Simulation summary

* Ge(100)-(2×1), with one H on each dimer atom, after replacing 6.3 H per nm² by Br, 1.28 nm² cell: r2SCAN+rVV10 (remark: from a provisional projection) average back-bond ICOHP to Ge before surface modification (bonds that stay intact, surface Ge that receives 1 added Br) -5.08 eV, final-state average ICOHP of the unbroken back bonds to Ge of surface Ge atoms having 1 added Br neighbours -4.97 eV